formula	symmetry	system	functional	HSE06 migration barrier of interstitial H along the lowest-energy path [eV]
LiNbO3-type zinc metastannate	-	-	HSE06 (on a learned potential's structures, which DFT didn't relax again where its forces were small, with any size correction from that potential's own relaxations, and in HSE06's lattice)	0.851
GdVO4	I41/amd	ion: H, by: interstitial, directions: 1	a search for hops corrected in HSE06 (with a learned potential, which alone relaxed some or all structures)	0.358
Mg<sub>3</sub>TiO<sub>2</sub>(BO<sub>3</sub>)<sub>2</sub>	Pmc2<sub>1</sub>, no. 26	-	a search for hops corrected in HSE06 (with a learned potential, which alone relaxed some or all structures)	0.079
TaBO4	I41/amd	ion: H, by: interstitial, directions: 1	a search for hops corrected in HSE06 (with a learned potential, which alone relaxed some or all structures)	0.62
spinel iron orthogermanate	-	-	a search for hops corrected in HSE06 (with a learned potential, which alone relaxed some or all structures)	0.159
Zn2SiO4	I-42d	-	HSE06 (on a learned potential's structures, which DFT didn't relax again where its forces were small, with any size correction from that potential's own relaxations, and in HSE06's lattice)	0.669
lithium barium cerium oxide (Li<sub>2</sub>Ba<sub>2</sub>CeO<sub>5</sub>)	C2/m, no. 12	-	HSE06 (on a learned potential's structures, which DFT didn't relax again where its forces were small, with any size correction from that potential's own relaxations, and in HSE06's lattice)	0.497
neodymium disilicate	Fd-3m, no. 227	-	a search for hops corrected in HSE06 (with a learned potential, which alone relaxed some or all structures)	0.864
calcium metavanadate	C2/m, no. 12	ion: H, by: interstitial, directions: 1	a search for hops corrected in HSE06 (with a learned potential, which alone relaxed some or all structures)	0.454
cubic CaSiO3 perovskite	Pm-3m	-	HSE06 (on a learned potential's structures, which DFT didn't relax again where its forces were small, with any size correction from that potential's own relaxations, and in HSE06's lattice)	0.305
BaSr2MgSi2O8	P-3m1	-	a search for hops corrected in HSE06 (with a learned potential, which alone relaxed some or all structures)	0.67
monoclinic indium germanate	-	-	HSE06 (on a learned potential's structures, which DFT didn't relax again where its forces were small, with any size correction from that potential's own relaxations, and in HSE06's lattice)	0.581
SrZnO2	Pnma	-	a search for hops corrected in HSE06 (with a learned potential, which alone relaxed some or all structures)	0.436
CaMn2O4	Pbcm	-	HSE06 (on a learned potential's structures, which DFT didn't relax again where its forces were small, with any size correction from that potential's own relaxations, and in HSE06's lattice)	0.777